Simulation summary

GeClBr (#12) by rev-vdW-DF2 (remark: doubtful) => hole effective mass mh* harmonically averaged over directions 1.676 m_e
Cu3NbSe3Te (#160) by vdW-DF => hole effective mass mh* harmonically averaged over directions 0.666 m_e